Calculated properties

| Formula | System | Functional | Remark | log10 of the forward-reaction A-factor (in 1/s) at 250 °C | log10 of the forward rate constant in s⁻¹ at 250 °C |
|---|---|---|---|---|---|
| bare TiN(100) slab | reaction C4H7O2* → C4H7O* + O* at a full inhibitor layer of butanoic acid (bound by nPrCOOH → C4H7O2* + ½ H2; 5.6 per nm²), cell footprint 1.78 nm² | transition-state theory on r2SCAN+rVV10 | this method missed its lab check on layers' densities and losses; with estimated vibrations | 13.3 | -8.8 |